| crystal | case | method | remark | result |
|---|---|---|---|---|
| amorphous Si₃N₄ slab bearing 4.3 NH₂ and 4.3 NH per square nanometer of surface | band of the antisymmetric C-H stretch of CH3 bonded to Si (6 modes per cell) at the reacting site after the step N-H* + SiMe3(NMe2) → N-SiMe3* + HNMe2, 1.2 nm² cell | r2SCAN+rVV10 | not checked against measurements; one small patch, and a learned potential made the glass; the product may have lower forms | infrared band strength per cell for out-of-plane polarisation 34 km/mol |
| α-cristobalite SiO2(101) with 4.9 single silanols per nm² | band of the wag of CH2 bonded to C and Zn (mixed with the rock of CH3 bonded to C; one mode per cell) at the reacting site after the step Hf-O-H* + ZnEt2 → Hf-O-ZnEt* + C2H6 (earlier: HfCl4 binds at O-H and loses Cl as HCl, then H2O replaces the grafted group's Cl with OH, releasing HCl (three times)), 1.6 nm² cell | rev-vdW-DF2 | not checked against measurements; the product may have lower forms | infrared band strength per cell for out-of-plane polarisation 0.7 km/mol |
| (111) face of silicon with one OH grafted onto each outermost silicon atom | band of the antisymmetric Mo-O stretch of O bonded to Mo (mixed with the bend of OH bonded to Si; one mode per cell) at the reacting site after the step O-H* + MoO2Cl2 → O-MoO2Cl* + HCl, 1.2 nm² cell | r2SCAN+rVV10 | not checked against measurements; an idealized termination; the product may have lower forms | infrared band strength per cell for out-of-plane polarisation 5.8 km/mol |
| clean 2×1-reconstructed Ge(001) surface | band of the wag of AsH2 bonded to Ge (one mode per cell) at the reacting site after the step AsH3(g) → AsH2* + H* (at the two atoms of one dimer (bare Ge and bare Ge)), 2.6 nm² cell | rev-vdW-DF2 | not checked against measurements; the product may have lower forms | infrared band strength per cell for out-of-plane polarisation 4.0 km/mol |
| a-InGaZnO₄ terminated by OH at an areal density of 6.9 nm⁻² | band of the Hf-Cl stretch of Cl bonded to Hf (one mode per cell) at the reacting site after the step O-H* + O-HfCl3* → (O)2HfCl2* + HCl (earlier: HfCl4 binds at O-H and loses Cl as HCl), 1.2 nm² cell | DFT (PBEsol) | not checked against measurements; one small patch, and a learned potential made the glass; the product may have lower forms; less sure, as it couples to atoms that were held; rough, from few k-points | in-plane IR intensity per cell (x + y) 14 km/mol |
| bare Ru(0001) | band of the symmetric Ru-C stretch of CH2 bonded to three Ru (one mode per cell) at the reacting site after the step Me* → CH2* + H* (earlier: Me is adsorbed alone), 1.0 nm² cell | rev-vdW-DF2 | not checked against measurements; the product may have lower forms | infrared band strength per cell for out-of-plane polarisation 0.0 km/mol |
| hydroxylated α-Al2O3(0001), with 15.3 bridging OH per nm² | band of the antisymmetric deformation of CH3 bonded to C (2 modes per cell) at the reacting site after the step O-H* + Ru(EtCp)2 → O-Ru(EtCp)* + EtCpH, 1.4 nm² cell | DFT (PBEsol) | not checked against measurements; the product may have lower forms; rough, from few k-points | in-plane IR intensity per cell (x + y) 4.4 km/mol |
| hydroxylated monoclinic HfO2(-111), with 2.3 terminal OH and 2.3 bridging OH per nm² | band of the bend of OH bonded to two Hf (the higher in wavenumber of 2 such; one mode per cell) at the reacting site before the step O-MoF5* + H2O → O-MoF4(OH)* + HF (earlier: MoF6 binds at O-H and loses F as HF), 1.3 nm² cell | DFT (PBEsol) | not checked against measurements; other bonds also changed, which the equation doesn't show | infrared band strength per cell for out-of-plane polarisation 12 km/mol |